First-principles data

Formula; Space group; Case; Method; Result
Sn2SiF8; C2/m, #12; hole transport; r2SCAN + SOC; "thermopower S with 1e+18 carriers/cm³ at 600 K 786 μV/K; thermopower S with 1e+19 carriers/cm³ at 600 K 587 μV/K; thermopower S with 1e+20 carriers/cm³ at 600 K 388 μV/K; thermopower S with 1e+21 carriers/cm³ at 600 K 188 μV/K"
BaCu2P4; Fddd, #70; -; HSE06 + SOC; "intrinsic S at 300 K -1 μV/K; intrinsic S at 600 K -2 μV/K; intrinsic S at 900 K -3 μV/K"